Simulation summary

HISS run on a Si vacancy near the interface of SiO2 on Si(001) (model 3), 4.8 Å into the Si from interface 2, at a site bonded to 4 Si (remark: one site in one model; a nearby site is lower; a lower state of another sort isn't counted; the defect moves or rebonds away from this site; the same calculation in HSE06 missed its lab check) finished: (0/-1) charge transition level above the Si VBM = 0.67 eV
TASK run on V_O near the interfaces of a HfO2/SiO2 bilayer on Si(001), 3.5 Å deep in amorphous HfO2 from its first interface with SiO2, interface 2, site bonded to 3 Hf (remark: one site in one model; one charge is only metastable; the glass itself may hold the carrier; the defect moves or rebonds away from this site; a lower structure may be missing; the same calculation in HSE06 missed its lab check) finished: (+2/0) charge transition level above the Si VBM = 1.52 eV
hybrid DFT (HSE06) run on an N dangling bond (backed by two Si) near the interface of Si3N4 on Si(001), 1.4 Å into the amorphous Si3N4 from interface 2 (remark: one site in one model; one charge is only metastable; the glass itself may hold the carrier; this method missed its lab check) finished: (0/-1) charge transition level above the Si VBM = -0.32 eV
HISS run on a Si vacancy near the interface of HfO2 on Si(001), 4.6 Å into the Si from interface 1, the upper (001) face of Si against HfO2, at a site bonded to 4 Si (remark: one site in one model; the defect moves or rebonds away from this site; not converged with the cell's size; the same calculation in HSE06 missed its lab check) finished: (0/-1) charge transition level above the Si VBM = 1.18 eV
TASK run on an O vacancy with added NH near the interface of Si4O5N2 on Si(001), 0.3 Å into the amorphous Si4O5N2 from interface 1 (remark: one site in one model; one charge is only metastable; the passivant doesn't stay bonded at the defect; its rebonding leaves an atom further out short of a bond; the same calculation in HSE06 missed its lab check) finished: (0/-2) charge transition level above the Si VBM = 2.17 eV
hybrid DFT (HSE06) run on a Si dangling bond (backed by two N and one O) near the interface of Si2N2O on Si(001), 3.5 Å into the amorphous Si2N2O from interface 1 (remark: one site in one model; one charge is only metastable; this method missed its lab check) finished: (+1/0) charge transition level above the Si VBM = -0.45 eV, thermodynamic transition level (+1/0), energy below the conduction band minimum of Si = 1.57 eV, ε(+1/0) − E_VBM, a-Si2N2O = 1.18 eV, E_c − E(+1/0), amorphous Si2N2O = 3.83 eV, (0/-1) charge transition level above the Si VBM = 1.35 eV, thermodynamic transition level (0/-1), energy below the conduction band minimum of Si = -0.23 eV